Calculated properties

compound	space group	case	theory	vacuum work function [eV]
tetragonal RuPd2NiGe2 (001) surface	P-4m2, no. 115	t_film = 12.8 Å	r2SCAN meta-GGA	4.69
trigonal NbWCN (11-20) surface	P3m1, no. 156	t_film = 7.3 Å	r2SCAN meta-GGA	4.38